Computed values

crystal; symmetry; case; method; remark; result
4H-SiC; -; carbon-boron pair (C_Si–B_Si), 4H polytype, charge +1, C1 symmetry, local vibrational mode: the 3rd highest of 5 found about its light atoms, mostly of atoms other than the defect's C and B, in a phonon gap; RPBE at r2SCAN's lattice; "its lab check passed, but had no case like this; the structure may be metastable in r2SCAN; the structure changed as it relaxed; further local modes may be missing"; mode frequency (harmonic) 675 cm⁻¹
gaseous Ta(NH2)⁺; -; quartet, cation of: amidotantalum; ωB97X-D3(BJ); a ground state's spin is unsure; "harmonic vibrational frequency of mode 1 of 6 (ascending order) 538 cm⁻¹; harmonic vibrational frequency of mode 2 of 6 (ascending order) 636 cm⁻¹; harmonic vibrational frequency of mode 3 of 6 (ascending order) 756 cm⁻¹; harmonic vibrational frequency of mode 4 of 6 (ascending order) 1534 cm⁻¹; harmonic vibrational frequency of mode 5 of 6 (ascending order) 3498 cm⁻¹; harmonic vibrational frequency of mode 6 of 6 (ascending order) 3563 cm⁻¹"
hydroxylated bixbyite-phase In2O3(111) with 3.4 × 10¹⁴ bridging OH per cm²; -; "band of the bend of OH bonded to Hf and In (the higher in wavenumber of 2 such; one mode per cell) at the reacting site after the step O-H* + HfCl4 → O-HfCl3* + HCl, slab model with a cell area of 1.8 nm²"; rev-vdW-DF2; "such values missed their lab check in r2SCAN+rVV10; noisy force constants; the product may have lower forms"; harmonic normal-mode frequency 820 cm⁻¹
zinc-blende Si0.5Ge0.5; -; hydrogen-tin pair (H_i–Sn_Ge), an ordered alloy, charge -1, C3v symmetry, local vibrational mode: the 4th highest of 4, mostly of atoms other than the defect's H, in a phonon gap; DFT (r2SCAN); "its lab check passed, but had no case like this; the cell may be too small"; "mode frequency (harmonic) 261 cm⁻¹; harmonic LVM frequency ω with one ³⁰Si instead of ²⁸Si at a distance of 1.61 Å from the defect H atom 254 cm⁻¹"
SiO2(101) (α-cristobalite, 4.9 single silanols/nm²); -; band of the O-H stretch of hydrogen-bonded OH bonded to In and Si (one mode per cell) at the reacting site after the step O-H* + InMe3 → O-InMe2* + CH4, slab model with a cell area of 1.6 nm²; DFT (PBEsol); "such values missed their lab check in r2SCAN+rVV10; the product may have lower forms"; harmonic normal-mode frequency 3361 cm⁻¹
gaseous NbO2Br; -; name: bromodioxoniobium; ωB97X-D3(BJ); -; "harmonic vibrational frequency of mode 1 of 6 (ascending order) 121 cm⁻¹; harmonic vibrational frequency of mode 2 of 6 (ascending order) 149 cm⁻¹; harmonic vibrational frequency of mode 3 of 6 (ascending order) 271 cm⁻¹; harmonic vibrational frequency of mode 4 of 6 (ascending order) 385 cm⁻¹; harmonic vibrational frequency of mode 5 of 6 (ascending order) 1010 cm⁻¹; harmonic vibrational frequency of mode 6 of 6 (ascending order) 1062 cm⁻¹"
bare Si(001)-2×1; -; gain peak (mostly the Sn-H stretch of SnH3 bonded to Si) in the infrared difference spectrum (after less before, reacting groups only, field normal to the surface, 20 cm-1 line width) of the step SnH4(g) → SnH3* + H* (at the two atoms of one dimer (bare Si and bare Si)), slab model with a cell area of 2.4 nm²; r2SCAN+rVV10; the product may have lower forms; harmonic normal-mode frequency 1911 cm⁻¹
monoclinic HfO2; P21/c; Si on Hf's site next to interstitial F, charge -1, C1 symmetry, local vibrational mode: the 3rd highest of 4; PBEsol at r2SCAN's lattice; its lab check passed, but had no case like this; mode frequency (harmonic) 945 cm⁻¹
bare (0001)-oriented Ru; -; "band of the antisymmetric deformation of CH3 bonded to three Ru (the higher in wavenumber of 2 such; one mode per cell) at the reacting site before the step Me* + H* → CH4 (earlier: CH4 dissociates at a bond to H), slab model with a cell area of 1.0 nm²"; DFT (PBEsol); such values missed their lab check in r2SCAN+rVV10; harmonic normal-mode frequency 1267 cm⁻¹
surface-hydroxylated α-Al2O3(0001) with bridge-bonded OH at an areal density of 15.3 nm⁻²; -; gain peak (mostly the O-H stretch of OH bonded to two Al) in the infrared difference spectrum (after less before, reacting groups only, field normal to the surface, 20 cm-1 line width) of the step O-H* + SiH3(NSi2H6) → O-SiH3* + disilazane, slab model with a cell area of 1.4 nm²; r2SCAN+rVV10; "such values missed their lab check in r2SCAN+rVV10; the product may have lower forms"; harmonic normal-mode frequency 3776 cm⁻¹
β-Si3N4(0001) with 6.0 NH2/nm² and 6.0 NH/nm²; -; "band of the rock of CH3 bonded to Si (mixed with the antisymmetric Si-C stretch of CH3 bonded to Si; the 2nd highest in wavenumber of 3 such; 2 modes per cell) at the reacting site after the step N-H* + SiMe2(NMe2)2 → N-SiMe2(NMe2)* + HNMe2, slab model with a cell area of 1.5 nm²"; r2SCAN+rVV10; "such values missed their lab check in r2SCAN+rVV10; the product may have lower forms"; "intensity-weighted centroid of the harmonic frequencies 781 cm⁻¹; harmonic wavenumber ν̃ of the deuterated analogue (D instead of H) 692 cm⁻¹"
wurtzite GaN; P63mc; Be on Ga's site next to interstitial H, charge 0, C3v symmetry, local vibrational mode: the 2nd highest of 5, shared by the defect's H and Be, 2-fold degenerate; DFT (r2SCAN); -; "mode frequency (harmonic) 825 cm⁻¹; harmonic frequency from the reduced set of displacements used to compare functionals 827 cm⁻¹; harmonic wavenumber with deuterium substituted for the hydrogen atom of the defect 791 cm⁻¹"
C-type Sc2O3; -; vacancy-nitrogen pair (V_Sc–N_O), charge +2, C1 symmetry, local vibrational mode: the highest of 3; PBEsol at r2SCAN's lattice; its lab check passed, but had no case like this; mode frequency (harmonic) 1302 cm⁻¹
bare (111)-oriented Cu; -; band of the antisymmetric Hf-Cl stretch of Cl bonded to Hf (2 modes per cell) at the reacting site after the step HfCl4 → HfCl3* + Cl*, slab model with a cell area of 0.9 nm²; rev-vdW-DF2; "such values missed their lab check in r2SCAN+rVV10; the product may have lower forms"; intensity-weighted centroid of the harmonic frequencies 359 cm⁻¹
gaseous Ni(O)H; -; name: hydridooxonickel; ωB97X-D3(BJ); a ground state's spin is unsure; "harmonic vibrational frequency of mode 1 of 3 (ascending order) 330 cm⁻¹; harmonic vibrational frequency of mode 2 of 3 (ascending order) 554 cm⁻¹; harmonic vibrational frequency of mode 3 of 3 (ascending order) 1891 cm⁻¹"
gaseous IrH2⁻; -; singlet, anion of: iridium dihydride; ωB97X-D3(BJ); a ground state's spin is unsure; "harmonic vibrational frequency of mode 1 of 3 (ascending order) 648 cm⁻¹; harmonic vibrational frequency of mode 2 of 3 (ascending order) 2261 cm⁻¹; harmonic vibrational frequency of mode 3 of 3 (ascending order) 2298 cm⁻¹"
bare AlN(10-10); -; "band of the antisymmetric deformation of CH3 bonded to Si (mixed with the antisymmetric deformation of CH3 bonded to Al and Si; 4 modes per cell) at the reacting site after the step SiMe3(NMe2) → SiMe3* + NMe2*, slab model with a cell area of 0.9 nm²"; r2SCAN+rVV10; the product may have lower forms; "intensity-weighted centroid of the harmonic frequencies 1435 cm⁻¹; harmonic wavenumber ν̃ of the deuterated analogue (D instead of H) 1037 cm⁻¹"
monoclinic ZrO2; P21/c; Si on Zr's site, charge 0, C1 symmetry, local vibrational mode: the 2nd highest of 3; DFT (r2SCAN); "its lab check passed, but had no case like this; the structure may be metastable in r2SCAN"; "mode frequency (harmonic) 855 cm⁻¹; harmonic frequency with the defect's ²⁸Si replaced by ³⁰Si 850 cm⁻¹"
hafnon (HfSiO4); -; hydrogen-vacancy pair (H_i–V_Si), charge -3, C1 but nearly Cs symmetry, local vibrational mode: the only one, mainly a stretch of O-H; RPBE at r2SCAN's lattice; -; mode frequency (harmonic) 3171 cm⁻¹
bixbyite Y2O3; -; hydrogen-aluminum pair (H_i–Al_Y), charge +1, C1 symmetry, local vibrational mode: the 3rd highest of 6, a bend or wag of H across its bond to O; HSE06 at r2SCAN's lattice; the structure may be metastable in r2SCAN; mode frequency (harmonic) 850 cm⁻¹
otherwise H-covered Ge(001)-2×1, with its top layer of Si; -; "band of the rock of SiH2 bonded to two Ge (one mode per cell) at the reacting site before the step Cl* + H* → HCl(g) (with both atoms from the first of two neighbouring top atoms that aren't dimerised (SiH-Cl and SiH-H); each site atom also has an outer H), slab model with a cell area of 2.6 nm²"; DFT (PBEsol); -; harmonic normal-mode frequency 355 cm⁻¹
molybdenite (MoS2); P63/mmc, hexagonal; hydrogen-oxygen pair (H_i–O_S), 2H polytype, at the measured lattice, charge +1, C3v symmetry, local vibrational mode: the highest of 3, mainly a stretch of O-H; DFT (r2SCAN); -; "mode frequency (harmonic) 3611 cm⁻¹; harmonic wavenumber with deuterium substituted for the hydrogen atom of the defect 2630 cm⁻¹; ω_harm (¹⁶O→¹⁸O at defect O) 3599 cm⁻¹"
gaseous ZrCl2I; -; name: dichloroiodozirconium; ωB97X-D3(BJ); -; "harmonic vibrational frequency of mode 1 of 6 (ascending order) 51 cm⁻¹; harmonic vibrational frequency of mode 2 of 6 (ascending order) 65 cm⁻¹; harmonic vibrational frequency of mode 3 of 6 (ascending order) 82 cm⁻¹; harmonic vibrational frequency of mode 4 of 6 (ascending order) 244 cm⁻¹; harmonic vibrational frequency of mode 5 of 6 (ascending order) 401 cm⁻¹; harmonic vibrational frequency of mode 6 of 6 (ascending order) 433 cm⁻¹"
Si0.25Ge0.75(001)(2×1) with chemisorbed H on all spectator sites; -; band of the antisymmetric Si-H stretch of SiH3 bonded to Si (4 modes per cell) at the reacting site after the step Si2H6(g) → SiH3* + SiH3* (at the two atoms of one dimer (bare Si and bare Si)), slab model with a cell area of 2.5 nm²; r2SCAN+rVV10; the product may have lower forms; "intensity-weighted centroid of the harmonic frequencies 2208 cm⁻¹; anharmonic wavenumber estimated from a Morse potential 2131 cm⁻¹; harmonic wavenumber ν̃ of the deuterated analogue (D instead of H) 1596 cm⁻¹"
2H-WSe2; -; niobium-nitrogen pair (Nb_W–N_Se), 2H polytype, at the measured lattice, charge 0, Cs symmetry, local vibrational mode: the 2nd highest of 3, mainly a stretch of Nb-N; hybrid DFT (HSE06); -; mode frequency (harmonic) 595 cm⁻¹
a-InGaZnO4 surface at a coverage of 6.9 OH/nm²; -; "band of the O-H stretch of OH bonded to two Zn (the lower in wavenumber of 2 such; one mode per cell), slab model with a cell area of 1.2 nm²"; rev-vdW-DF2; "such values missed their lab check in r2SCAN+rVV10; one small patch, and a learned potential made the glass"; harmonic normal-mode frequency 3503 cm⁻¹
β-Ga2O3; C2/m; F on O's site next to interstitial H, charge 0, at a 3-fold site of O, C1 symmetry, local vibrational mode: the highest of 3, mainly a stretch of Ga-H; HSE06 at r2SCAN's lattice; rough, as the stretch pulls hard on its neighbours; mode frequency (harmonic) 1820 cm⁻¹
cassiterite (SnO2); -; carbon at the oxygen position (C_O), charge +2, C1 symmetry, local vibrational mode: the highest of 3, mainly a stretch of O-C; PBEsol at r2SCAN's lattice; its lab check passed, but had no case like this; mode frequency (harmonic) 1376 cm⁻¹
zinc-blende GaAs; F-43m, cubic; silicon-sulfur pair (Si_As–S_As), charge 0, Cs symmetry, local vibrational mode: the 3rd highest of 3, mainly a stretch of Ga-Si; HSE06 at r2SCAN's lattice; -; ω_harm (64-site cell, 1 k-point) 389 cm⁻¹
hexagonal La2O3; P-3m1; interstitial H next to interstitial H, charge +2, at a 4-fold site of O, C1 but nearly Cs symmetry, local vibrational mode: the 3rd highest of 6, a bend or wag of H across its bond to O; RPBE at r2SCAN's lattice; -; mode frequency (harmonic) 1166 cm⁻¹
gaseous SeCl3⁻; -; singlet, anion of: selenium trichloride; ωB97X-D3(BJ); -; "harmonic vibrational frequency of mode 1 of 6 (ascending order) 107 cm⁻¹; harmonic vibrational frequency of mode 2 of 6 (ascending order) 132 cm⁻¹; harmonic vibrational frequency of mode 3 of 6 (ascending order) 162 cm⁻¹; harmonic vibrational frequency of mode 4 of 6 (ascending order) 214 cm⁻¹; harmonic vibrational frequency of mode 5 of 6 (ascending order) 262 cm⁻¹; harmonic vibrational frequency of mode 6 of 6 (ascending order) 418 cm⁻¹"
HfZrO4; Pc; C on O's site next to N on O's site, polar orthorhombic phase, Hf and Zr in alternate (001) planes, charge +1, at a 4-fold site of O, C1 symmetry, local vibrational mode: the only one, mainly a stretch of N-C; HSE06 at r2SCAN's lattice; its lab check passed, but had no case like this; mode frequency (harmonic) 1443 cm⁻¹